Al3Ga3P4N2 in P3m1 by HLE17 -> electron effective mass 0.20 electron masses
HfScN in P-6m2, external pressure of 2.5 GPa by LAK -> calculated band gap 0.0 eV
HgCdS2 in R3m, on the lattice of HgZnS2 by DFT-PBEsol (remark: without LO-TO splitting) -> highest zone-center phonon 354 cm⁻¹
ScCsH2P2O8 in P21/c, +3% [100] uniaxial strain by DFT-PBEsol (remark: doubtful) -> electron effective mass 5.97 electron masses
Sn5RuU in P4/mmm by DFT-PBEsol -> volume 22 Å³ per atom
In2Ag4Au3 in C2/m by DFT-PBEsol (remark: without LO-TO splitting) -> highest zone-center phonon 146 cm⁻¹
Pd5Y2Si2 in P4/mmm by DFT-HSE06 -> volume 17 Å³ per atom
InGaAl2BAs5 in Cm by TASK -> calculated smallest direct gap 1.156 eV
RhScLiSb in F-43m by DFT-r2SCAN -> bulk modulus 117 GPa
PtLaGeSi in Cmcm by DFT-HSE06 -> calculated band gap 0.0 eV
InBi2O4F in C2/m, biaxially strained by -1.6% in the (001) plane by DFT-HSE06 -> calculated band gap 3.4 eV
Hf3Te2 in I4/mmm, +1.5% [100] uniaxial strain by HSE06+D3(BJ) -> calculated band gap 0.0 eV
MnBa2Se4 in Fmmm, -3% [100] uniaxial strain by DFT-PBEsol (remark: not the ground state) -> volume 26 Å³ per atom
CdLiI3 in C2/m, +1.6% uniaxial deformation along [100], cell otherwise fixed by r2SCAN+D3(BJ) -> calculated band gap 3.1 eV
OsNa2Cl6 in R-3, biaxially strained by -1% in the (0001) plane by optPBE-vdW -> magnetic moment 0.2 μB per atom
TlAg2KSe2 in P-3m1 by GAM -> elastic constant C33 25.55 GPa, elastic constant C44 8.57 GPa, Poisson's ratio (Hill average) 0.286, longitudinal speed of sound in a polycrystal 2.634 km/s, transverse speed of sound in a polycrystal 1.442 km/s, elastic Debye temperature 153.1 K